{"compound": "Sc4ZrAg", "space_group": "P4/mmm", "system": "(110) surface, 9.0 Å film", "method": "DFT-HSE06", "remark": "doubtful: it includes the strain energy of another functional's geometry", "surface energy [J/m2]": 1.18}
{"compound": "(001)-oriented lithium hexafluorostannate surface", "space_group": "P42/mnm", "system": "film thickness 4.6 Å", "method": "DFT-r2SCAN", "surface energy [J/m2]": 0.34}